DFT results

Task: estimate the PBEsol result for Ru2Rh3Co3 (P3m1) (ε_biax = +3% in the (0001) plane, all other strains zero).
Answer: near-Fermi-level density of states (DOS, window half-width ≈ 0.2 eV) 1.287 states/eV per atom, DOS spin polarization near E_F -26.92 %, largest on-site spin moment 1.902 μ_B and avg. in-plane stress (+ = tension) 16.48 GPa

Task: estimate the AM05 result for PtPd3Si4 (R3).
Answer: near-Fermi-level density of states (DOS, window half-width ≈ 0.2 eV) 0.348 states/eV per atom

Task: estimate the PBE result for AgAuCd2Bi2 (R3m).
Answer: near-Fermi-level density of states (DOS, window half-width ≈ 0.2 eV) 0.366 states/eV per atom

Task: estimate the SCAN result for ZrMoN2 (P-6m2) ([1-100] axis strained uniaxially by -1%).
Answer: near-Fermi-level density of states (DOS, window half-width ≈ 0.2 eV) 0.411 states/eV per atom and average Fermi velocity 2.624 10⁵ m/s

Task: estimate the r2SCAN result for Ti2SiPb (P-6m2) (constrained to the Ti2SiGe lattice).
Answer: near-Fermi-level density of states (DOS, window half-width ≈ 0.2 eV) 0.544 states/eV per atom and average Fermi velocity 3.303 10⁵ m/s

Q: What does PBE give for Y2AgGa (P4/mmm)?
A: The near-Fermi-level density of states (DOS, window half-width ≈ 0.2 eV) is 0.679 states/eV per atom, the average Fermi velocity is 3.446 10⁵ m/s, the G_VRH is 31.91 GPa, the polycrystalline Young's modulus (Hill) is 82.46 GPa, the elastic stiffness coefficient c11 is 96.70 GPa and the elastic stiffness coefficient c12 is 45.12 GPa.

Task: estimate the LDA result for rock-salt hafnium nitride.
Answer: near-Fermi-level density of states (DOS, window half-width ≈ 0.2 eV) 0.293 states/eV per atom and average Fermi velocity 11.26 10⁵ m/s

Q: What does r2SCAN give for TiTa2W2Cr (C2/m)?
A: The near-Fermi-level density of states (DOS, window half-width ≈ 0.2 eV) is 0.395 states/eV per atom.

Task: estimate the r2SCAN result for PtCu2 (I4/mmm).
Answer: near-Fermi-level density of states (DOS, window half-width ≈ 0.2 eV) 0.338 states/eV per atom and average Fermi velocity 8.585 10⁵ m/s

Q: What does LDA give for LaSn3 (Pm-3m) (on the lattice of LaPb3)?
A: The near-Fermi-level density of states (DOS, window half-width ≈ 0.2 eV) is 0.706 states/eV per atom.

Task: estimate the LDA result for Fe3NiO4 (Pmmm) (ε_biax = +2% in the (001) plane, all other strains zero) (remark: doubtful).
Answer: near-Fermi-level density of states (DOS, window half-width ≈ 0.2 eV) 0.802 states/eV per atom and DOS spin polarization near E_F -79.99 %

Q: What does PBEsol give for MoReTe4 (P-6m2)?
A: The near-Fermi-level density of states (DOS, window half-width ≈ 0.2 eV) is 0.607 states/eV per atom, the DOS spin polarization near E_F is 17.88 % and the largest on-site spin moment is 0.359 μ_B.

Q: What does optB88-vdW give for SnGe (F-43m)?
A: The near-Fermi-level density of states (DOS, window half-width ≈ 0.2 eV) is 0.067 states/eV per atom.

Task: estimate the vdW-DF-C09 result for Y3Sc3FeSb2 (Amm2) ([010] axis strained uniaxially by -1%).
Answer: near-Fermi-level density of states (DOS, window half-width ≈ 0.2 eV) 0.987 states/eV per atom, strain energy per atom 0.605 meV atom⁻¹ and σ (uniaxial, tension positive) -0.837 GPa

Q: What does rev-vdW-DF2 give for NbWSe3Te (P3m1)?
A: The near-Fermi-level density of states (DOS, window half-width ≈ 0.2 eV) is 0.543 states/eV per atom.

Task: estimate the r2SCAN result for HfTa2MoC4 (R3m) ([1-100] axis strained uniaxially by -1.5%).
Answer: near-Fermi-level density of states (DOS, window half-width ≈ 0.2 eV) 0.303 states/eV per atom, strain energy per atom 4.039 meV atom⁻¹ and σ (uniaxial, tension positive) -7.723 GPa